DFT results

a-In-Zn-O (cation ratio In:Zn = 1:1), Zn atom (bonded to 4 O; 2.81 Å from the defect) at interstitial H (charge -1; as a hydroxyl; nearest metals Zn at 2.7 Å, In at 2.7 Å, In at 2.8 Å, Zn at 2.8 Å and In at 3.0 Å) by r²SCAN (remark: such values missed their lab check; a learned potential made the glass; it may ionize in a larger cell; metals trap two of the electrons, and in HSE06 such forms are almost never as stable as charge +1; includes a lasting rearrangement of the glass) -> quadrupole coupling C_Q of ⁶⁷Zn 27.3 MHz, field-gradient asymmetry η 0.42
a-Ga-Zn-O (cation ratio Ga:Zn = 1:5), Zn atom (bonded to 3 O; to 4 O without the defect; 1.70 Å from the defect) at an O vacancy (charge 0; the missing O was bonded to 2 Ga and 1 Zn; nearest metals Ga at 1.4 Å, Ga at 1.6 Å, Zn at 1.7 Å, Zn at 3.3 Å and Zn at 3.4 Å) by LAK on r2SCAN geometries (remark: such values missed their lab check; a learned potential made the glass) -> quadrupole coupling C_Q of ⁶⁷Zn 20.9 MHz
a-InGaZnO (In:Ga:Zn = 2:1:2), Zn atom (bonded to 4 O; 3.75 Å from the defect) at an O vacancy (charge +2; the missing O was bonded to 2 Ga and 1 Zn; nearest metals Zn at 2.1 Å, Ga at 2.3 Å, Ga at 2.8 Å, Zn at 3.1 Å and In at 3.1 Å) by LAK on r2SCAN geometries (remark: such values missed their lab check; a learned potential made the glass) -> quadrupole coupling C_Q of ⁶⁷Zn -20.9 MHz
amorphous In-Ga-Zn oxide (In:Ga:Zn = 1:1:2), Zn atom (bonded to 4 O at 1.95 to 2.05 Å) (the higher in coupling of 2 such), defect-free, quenched sample 1 by HSE06 on r2SCAN geometries (remark: such values missed their lab check; a learned potential made the glass) -> quadrupole coupling C_Q of ⁶⁷Zn 16.0 MHz